Simulation summary

B2H6 adsorbed on bare β-Si3N4(0001), coverage 0.67 per nm², reacted: split into B2H5 (on N and Si) and H (on Si), 2 B-H bonds opened | HSE06-D3//r2SCAN+rVV10 (remark: not checked against measurements; the surface is metastable, as it has a lower form; other products may be lower) | energy change on reactive adsorption of the gas-phase molecule (negative if exothermic): -4.31 eV
CO adsorbed on α-cristobalite SiO2(101) with 4.9 NH2 per nm², coverage 0.61 per nm², reacted: CH2NO (with NH2 from the surface, on Si) | HSE06-D3//r2SCAN+rVV10 (remark: not checked against measurements; the surface is metastable, as it has a lower form; other products may be lower) | energy change on reactive adsorption of the gas-phase molecule (negative if exothermic): -0.61 eV
RuO4 on the fully Si–H terminated Si(110) surface, coverage 0.80 per nm², reacted: split into RuO3H (with H from the surface, on Si) and O (on Si), 1 Ru-O bond opened | ωB97M-V//r2SCAN+rVV10 (remark: not checked against measurements; other products may be lower) | energy change on reactive adsorption of the gas-phase molecule (negative if exothermic): -7.85 eV
CF2 on a GaN(10-10) slab terminated by one NH2 per top Ga atom and one H per top N atom, coverage 1.01 per nm², reacted: CH2NF2 (with NH2 from the surface, on Ga) | ωB97M-V//r2SCAN+rVV10 (remark: not checked against measurements; other products may be lower) | energy change on reactive adsorption of the gas-phase molecule (negative if exothermic): -2.11 eV
Hf(OiPr)4 adsorbed on Si0.5Ge0.5(100)-(2×1), with one H on each dimer atom, coverage 0.41 per nm², reacted: its Hf on 1 Ge, 1 of its O on 1 Si, inserted into a surface bond, and in the surface 1 Ge-Si bond opened | rev-vdW-DF2//r2SCAN+rVV10 (remark: not checked against measurements; one random arrangement of the alloy; counts from the monomer, though the vapour can be largely dimers; other products may be lower) | energy change on reactive adsorption of the gas-phase molecule (negative if exothermic): -0.74 eV
AlMe2(OiPr) adsorbed on bare monoclinic HfO2(001), coverage 0.95 per nm², reacted: split into AlC4H10O (on Hf and O) and CH3 (on Hf), 1 Al-C bond opened | ωB97M-V//r2SCAN+rVV10 (remark: not checked against measurements; counts from the monomer, though the vapour can be largely dimers; the surface is metastable, as it has a lower form; other products may be lower) | energy change on reactive adsorption of the gas-phase molecule (negative if exothermic): -4.81 eV
SiH3(NiPr2) adsorbed on bare bixbyite In2O3(111), coverage 0.56 per nm², reacted: its Si on 1 O, rearranged, and in the adsorbate 1 Si-H bond opened and 1 N-H bond formed, and in the surface 1 In-O bond opened | RPBE-D3//r2SCAN+rVV10 (remark: not checked against measurements; electrons probably enter the slab's conduction band, so it's sensitive to the cell and method; other products may be lower) | energy change on reactive adsorption of the gas-phase molecule (negative if exothermic): -3.08 eV